{"formula": "Al2Pd9Ti", "sg": "P4/mmm", "case": "neutral palladium vacancy (V_Pd) (site 2 of 4), 48 atoms per supercell", "xc": "r²SCAN", "density of states within about 0.4 eV of the Fermi level [states/eV per atom]": 0.503}
{"formula": "CuNi14Cr", "sg": "P4/mmm", "xc": "r²SCAN", "density of states within about 0.4 eV of the Fermi level [states/eV per atom]": 1.163, "spin polarisation near the Fermi level [%]": -47.71, "largest spin moment on one atom [μB]": 2.693}
{"formula": "CuPd3Y4", "sg": "Pmm2", "case": "neutral palladium on the copper site (Pd_Cu), 32 atoms per supercell", "xc": "HSE12s", "density of states within about 0.4 eV of the Fermi level [states/eV per atom]": 0.570}
{"formula": "AlMn2Si", "sg": "P4/mmm", "case": "antimony incorporated on the silicon sublattice (Sb_Si), 1 out of 8", "xc": "GGA-PBEsol", "density of states within about 0.4 eV of the Fermi level [states/eV per atom]": 0.939, "spin polarisation near the Fermi level [%]": -59.24, "net spin moment of the cell [μB]": 19.17, "largest spin moment on one atom [μB]": 1.286}
{"formula": "SnCu2Te3", "sg": "Cm", "xc": "LDA", "density of states within about 0.4 eV of the Fermi level [states/eV per atom]": 0.224}
{"formula": "WPO5", "sg": "C2/c", "case": "S substituting for O (site 1 of 3), 1 in 20", "xc": "r²SCAN", "density of states within about 0.4 eV of the Fermi level [states/eV per atom]": 0.320}
{"formula": "Si8CGe7", "sg": "Pm", "xc": "GGA-PBEsol", "density of states within about 0.4 eV of the Fermi level [states/eV per atom]": 0.092}
{"formula": "U2N2Te", "sg": "P-3m1", "case": "neutral nitrogen vacancy (V_N), 30 atoms per supercell", "xc": "BEEF-vdW", "density of states within about 0.4 eV of the Fermi level [states/eV per atom]": 1.649, "spin polarisation near the Fermi level [%]": 87.24, "net spin moment of the cell [μB]": 26.7, "largest spin moment on one atom [μB]": 2.336}
{"formula": "Al8Ir2Ge", "sg": "C2/m", "xc": "GGA-PBEsol", "density of states within about 0.4 eV of the Fermi level [states/eV per atom]": 0.249}
{"formula": "V8Nb3Zr", "sg": "P3m1", "case": "hafnium incorporated on the vanadium sublattice (Hf_V) (site 2 of 4), 1 out of 24", "xc": "GGA-PBEsol", "density of states within about 0.4 eV of the Fermi level [states/eV per atom]": 1.131}
{"formula": "Pd2HfMg", "sg": "Fm-3m", "xc": "HSE", "density of states within about 0.4 eV of the Fermi level [states/eV per atom]": 0.495}
{"formula": "Au2AgIn2Sn", "sg": "P-4m2", "case": "Bi substituting for Sn, 1 in 4", "xc": "r2SCAN+D3(BJ)-ATM", "density of states within about 0.4 eV of the Fermi level [states/eV per atom]": 0.334}
{"formula": "Sc4As3Te", "sg": "Cmmm", "case": "iodine incorporated on the tellurium sublattice (I_Te), 1 out of 4", "xc": "r2SCAN+D3(BJ)-ATM+SOC", "density of states within about 0.4 eV of the Fermi level [states/eV per atom]": 0.331}
{"formula": "SnAl3Hf12", "sg": "P4/mmm", "case": "neutral hafnium vacancy (V_Hf) (site 4 of 5), 32 atoms per supercell", "xc": "r²SCAN", "density of states within about 0.4 eV of the Fermi level [states/eV per atom]": 0.843}
{"formula": "AlCoFe", "sg": "P3m1", "case": "neutral cobalt vacancy (V_Co) (14-fold site), 36 atoms per supercell", "xc": "r2SCAN+rVV10", "density of states within about 0.4 eV of the Fermi level [states/eV per atom]": 0.639, "spin polarisation near the Fermi level [%]": -41.55, "net spin moment of the cell [μB]": 39.05, "largest spin moment on one atom [μB]": 2.853}
{"formula": "AuPd3Te8", "sg": "C2/m", "xc": "r2SCAN+rVV10", "density of states within about 0.4 eV of the Fermi level [states/eV per atom]": 0.484}